C at the coincidence interface of Rh(111) with N-terminated wurtzite AlN(000-1), one solute atom per 0.75 nm², matched at 4:3 surface cells, rotated by 30°, AlN strained by -0.1% and -0.1% by PBEsol (remark: the same calculation in r2SCAN missed its lab check; an idealized interface, with no sites tried inside the AlN) => Rice-Wang change in cleavage work per impurity atom (negative when embrittling), impurity left on the Rh side of the cleaved interface -0.37 eV
interstitial C at the coincidence interface of C54 TiSi2(001) with Ta-terminated WC-type TaN(0001), one solute atom per 1.38 nm², matched at 7:19 surface cells, rotated by 4.2°, TaN strained by -1.2% and -1.8%, with a the shortest axis and c the longest by r2SCAN (remark: this method missed its lab check; an idealized interface, with no sites tried inside the TaN; the host has moments that may be an artifact; the conductor would break within itself first) => Rice-Wang change in cleavage work per impurity atom (negative when embrittling), impurity left on the TaN side of the cleaved interface -0.10 eV, W_sep(segregated) − W_sep(clean) per unit area, solute on the TaN fracture surface -0.01 J/m2
substitutional Mo at the Al site of the Σ5 (310)[001] symmetric tilt grain boundary in CsCl-type RhAl, one solute atom per 0.84 nm² by r2SCAN (remark: not checked against measurements) => effect of solute on work of separation, per solute atom, Rice-Wang (positive = cohesion-enhancing, negative = embrittling), without solute rearrangement to other surface sites 0.62 eV, Δ(2γ_int), solute left at its as-cleaved site 0.12 J/m2, surface segregation energy from a substitutional site in bulk RhAl, solute left at its as-cleaved site (negative if bound) -0.68 eV
W at the Mo(110)/TiN(001) coincidence interface, one solute atom per 0.84 nm², matched at 12:10 surface cells, rotated by 26.2°, TiN strained by -1.9% and -4.1% by PBEsol (remark: the same calculation in r2SCAN missed its lab check; an idealized interface, with no sites tried inside the TiN; the fracture surfaces are metastable) => Rice-Wang change in cleavage work per impurity atom (negative when embrittling), impurity left on the TiN side of the cleaved interface 5.56 eV
interstitial O at the Si-terminated NiSi₂(111)/Ta-terminated WC-type TaN(0001) coincidence interface, one solute atom per 0.88 nm², matched at 7:12 surface cells, rotated by 10.9°, TaN strained by -1% and -1% by r2SCAN (remark: this method missed its lab check; an idealized interface, with no sites tried inside the TaN; the host has moments that may be an artifact; the conductor would break within itself first) => Rice-Wang change in cleavage work per impurity atom (negative when embrittling), impurity left on the NiSi₂ side of the cleaved interface 0.60 eV, W_sep(segregated) − W_sep(clean) per unit area, solute on the NiSi₂ fracture surface 0.11 J/m2
O-doped Cu(111)/bilayer graphene coincidence interface, one solute atom per 0.66 nm², matched at 12:13 surface cells, rotated by 16.1°, graphene strained by -1.5% and -1.5% by RPBE+D4 (remark: the same calculation in r2SCAN missed its lab check; an idealized interface, with no sites tried inside the graphene) => segregation-induced change in the ideal work of separation per solute atom left on the graphene side (Rice-Wang, negative = embrittling) 2.51 eV
Ru at the Σ13 symmetric tilt grain boundary of fcc Cu with boundary plane (510) and tilt axis [001], one solute atom per 0.98 nm² by RPBE (remark: only its sign in r2SCAN was checked against measurements) => effect of solute on work of separation, per solute atom, Rice-Wang (positive = cohesion-enhancing, negative = embrittling), without solute rearrangement to other surface sites 0.74 eV
interstitial C at the coincidence interface of Al₃Sc(111) with Ta-terminated WC-type TaN(0001), one solute atom per 0.87 nm², matched at 1:4 surface cells, rotated by 0°, TaN strained by -1.6% and -1.6% by RPBE (remark: the same calculation in r2SCAN missed its lab check; an idealized interface, with no sites tried inside the TaN; a lower, rearranged form isn't counted; the conductor would break within itself first) => Rice-Wang change in cleavage work per impurity atom (negative when embrittling), impurity left on the TaN side of the cleaved interface -0.68 eV
F interstitial at the Σ5 (310)[001] symmetric tilt grain boundary in CsCl-type NiAl, one solute atom per 0.78 nm² by r2SCAN (remark: not checked against measurements; the host has moments that may be an artifact) => effect of solute on work of separation, per solute atom, Rice-Wang (positive = cohesion-enhancing, negative = embrittling), without solute rearrangement to other surface sites -2.03 eV, Δ(2γ_int), solute left at its as-cleaved site -0.42 J/m2, free-surface segregation energy from an interstitial site in bulk NiAl (negative if bound), solute left where the cleavage finds it -4.29 eV
scandium solute at the Σ11[11̄0](113) symmetrical tilt grain boundary in face-centered cubic rhodium, one solute atom per 0.84 nm² by r2SCAN (remark: only its sign was checked against measurements) => effect of solute on work of separation, per solute atom, Rice-Wang (positive = cohesion-enhancing, negative = embrittling), ground-state solute site on either fracture surface -0.32 eV, work of separation with solute minus that without, per area (solute at the most stable site of either fracture surface) -0.06 J/m2
substitutional Cl on the Al site at the Σ5 (210)[001] symmetric tilt grain boundary in L1₂-ordered Al₃Sc, solute concentration at the boundary of 1 atom/1.12 nm² by r2SCAN (remark: not checked against measurements) => effect of solute on work of separation, per solute atom, Rice-Wang (positive = cohesion-enhancing, negative = embrittling), without solute rearrangement to other surface sites -1.95 eV, Δ(2γ_int), solute left at its as-cleaved site -0.28 J/m2, surface segregation energy from a substitutional site in bulk Al₃Sc, solute left at its as-cleaved site (negative if bound) -3.47 eV
interstitial F at the Σ7 (321)[-111] symmetric tilt grain boundary in CsCl-type RuAl, one solute atom per 1.00 nm² by r2SCAN (remark: not checked against measurements; the host has moments that may be an artifact) => effect of solute on work of separation, per solute atom, Rice-Wang (positive = cohesion-enhancing, negative = embrittling), ground-state solute site on either fracture surface -3.00 eV, work of separation with solute minus that without, per area (solute at the most stable site of either fracture surface) -0.48 J/m2, E(solute at its most stable site on either fracture surface) − E(solute on an interstitial site in bulk RuAl) -5.19 eV
B substituting for Si at the coincidence interface of tetragonal WSi₂(110) with N-terminated TiN(111), one solute atom per 0.71 nm², matched at 4:9 surface cells, rotated by 0.2°, TiN strained by 1.2% and 0.4% by r2SCAN (remark: this method missed its lab check; an idealized interface, with no sites tried inside the TiN) => Rice-Wang change in cleavage work per impurity atom (negative when embrittling), impurity left on the TiN side of the cleaved interface 2.69 eV, W_sep(segregated) − W_sep(clean) per unit area, solute on the TiN fracture surface 0.61 J/m2
O (interstitial) at the MoSi₂(110)∥SiC(111) coincidence interface (tetragonal MoSi₂, Si-terminated 3C-SiC), one solute atom per 0.71 nm², matched at 4:9 surface cells, rotated by 0.1°, SiC strained by -2% and -2.3% by r2SCAN (remark: this method missed its lab check; an idealized interface, with no sites tried inside the SiC) => Rice-Wang change in cleavage work per impurity atom (negative when embrittling), impurity left on the MoSi₂ side of the cleaved interface -0.13 eV, W_sep(segregated) − W_sep(clean) per unit area, solute on the MoSi₂ fracture surface -0.03 J/m2
N at the Cu(111)/TaN(0001) coincidence interface with Ta-terminated WC-type TaN, one solute atom per 0.66 nm², matched at 4:3 surface cells, rotated by 30°, TaN strained by -0.6% and -0.6% by RPBE (remark: the same calculation in r2SCAN missed its lab check; an idealized interface, with no sites tried inside the TaN; the conductor would break within itself first) => Rice-Wang change in cleavage work per impurity atom (negative when embrittling), impurity left on the Cu side of the cleaved interface 2.06 eV
Ni at the Σ9 (114)[1-10] symmetric tilt grain boundary in bcc Mo, one solute atom per 0.84 nm² by r2SCAN (remark: only its sign was checked against measurements) => effect of solute on work of separation, per solute atom, Rice-Wang (positive = cohesion-enhancing, negative = embrittling), without solute rearrangement to other surface sites 0.01 eV, Δ(2γ_int), solute left at its as-cleaved site 0.00 J/m2